First-principles data

Calculations on interstitial B ($\mathrm{B_{i}}$) in silicon (charge -1, C1 but nearly Cs symmetry, local vibrational mode: the 3rd highest of 3) with DFT-r2SCAN (remark: less sure, as it changed much in a smaller cell) yield a ν$_{harm}$ of 529 cm⁻¹, a harmonic wavenumber ν̃ after ¹¹B → ¹⁰B isotope substitution of the defect boron atom of 535 cm⁻¹ and a harmonic LVM frequency (²⁸Si → ³⁰Si at one nearby Si) of 525 cm⁻¹.